Simulation summary

We ran LAK on NaCl-type cerium monosulfide and found that its bulk modulus B is 74 GPa. In the lab, it shows a bulk modulus of 82 GPa (powder, isothermal, static compression).

We ran GGA-PBEsol on dhcp lanthanum (P63/mmc) and found that its bulk modulus B is 27 GPa. When La (P63/mmc) is measured, the bulk modulus is 27.9 GPa (α, dhcp).